Simulation summary

Pd-Cu-Be compound PdCu3Be4 (space group I4/mmm, no. 139)
functional: revTPSS
enthalpy of formation: -0.22 eV atom⁻¹

Ba2UO5 (barium uranium oxide) (space group Pnma, no. 62)
functional: r²SCAN+U
enthalpy of formation: -3.32 eV atom⁻¹

InSbSeS2 (space group R-3m)
functional: optB86b-vdW
enthalpy of formation: -0.40 eV atom⁻¹

SiS2F12 (space group R-3, no. 148)
functional: HSE06+D3
enthalpy of formation: -2.24 eV atom⁻¹

Co3Mn7O11 (cobalt manganese oxide) (space group P2_1, no. 4)
functional: r²SCAN+U
enthalpy of formation: -1.70 eV atom⁻¹

ordered Ca2Ge0.5Si0.5 (space group Cmmm, no. 65)
functional: r²SCAN
enthalpy of formation: -0.46 eV atom⁻¹

ZnAl2GeSb4 (space group Pmn2_1, no. 31)
functional: r²SCAN+rVV10
enthalpy of formation: -0.11 eV atom⁻¹

Sn2Ta2O7 (tin tantalum oxide) (space group Fd-3m, no. 227)
functional: HSEsol
enthalpy of formation: -2.27 eV atom⁻¹

Ga3B19N16 (space group P-3m1)
functional: r²SCAN
enthalpy of formation: -1.09 eV atom⁻¹

Sr2InIrO6 (space group C2/m)
functional: r²SCAN
enthalpy of formation: -2.07 eV atom⁻¹

Ba2Mn3GaGeAs3 (space group P1, no. 1)
functional: r²SCAN
enthalpy of formation: -0.78 eV atom⁻¹

CaAu2O6 (calcium gold oxide) (space group P4_2/mnm, no. 136)
functional: r²SCAN
enthalpy of formation: -0.50 eV atom⁻¹

Si5As6H2 (space group I-43m)
functional: r²SCAN
enthalpy of formation: -0.06 eV atom⁻¹

CuBS2 (space group R3c)
functional: r²SCAN+rVV10
enthalpy of formation: -0.33 eV atom⁻¹

zinc-blende tin carbide
functional: HSE
enthalpy of formation: 0.80 eV atom⁻¹

ordered Ba0.5Ca0.5SnTeO6 (space group P312, no. 149)
functional: r²SCAN
enthalpy of formation: -1.97 eV atom⁻¹